HSE06 predicts that an As vacancy near the interface of pseudomorphic Al0.25Ga0.75As on GaAs(001) (5.0 Å into the Al0.25Ga0.75As from interface 1, at a site bonded to 1 Al + 3 Ga) (remark: one site in one model; a metastable level; the defect moves or rebonds away from this site; includes a wider rearrangement of the stack; not converged with the cell's size; this method missed its lab check) has an ε(-2/-3) − E_VBM, GaAs of 0.96 eV, an E_c − E(-2/-3), GaAs of 0.29 eV, an ε(-2/-3) − E_VBM, Al0.25Ga0.75As of 1.10 eV and an E_c − E(-2/-3), Al0.25Ga0.75As of 0.47 eV.

r²SCAN predicts that a near-interface interstitial H atom in the HfO2-on-GaAs(110) stack (0.0 Å into the GaAs from interface 2, the lower (110) face of GaAs against HfO2, bonded to 1 H at charge +1, bonded to 1 Hf at charge -1) (remark: one site in one model; the defect moves or rebonds away from this site; the same calculation in HSE06 missed its lab check) has an ε(+1/-1) − E_VBM, GaAs of 0.65 eV.

HSE06 gives the Ga vacancy near the interface between Al2O3 and Ga-terminated GaAs(001) (d = 0.8 Å from interface 1 on the GaAs side, upper GaAs (001) face with cation termination contacting Al2O3, 2×As + 2×O coordination) (remark: one site in one model; includes a wider rearrangement of the stack; not converged with the cell's size; this method missed its lab check) an ε(+1/-1) − E_VBM, GaAs of 0.24 eV, an E_c − E(+1/-1), GaAs of 1.01 eV, an E_t − E_v (+1/-1), a-Al2O3 of 3.00 eV and a conduction band minimum of amorphous Al2O3 minus the (+1/-1) charge transition level of 2.44 eV.

TASK gives an As vacancy near the interface of pseudomorphic In0.5Ga0.5P on GaAs(001) (depth 2.1 Å in GaAs from interface 1, 4 Ga nearest neighbours) (remark: one site in one model; a metastable level in HSE06; includes a wider rearrangement of the stack; the same calculation in HSE06 missed its lab check) an ε(-1/-2) − E_VBM, GaAs of 1.21 eV.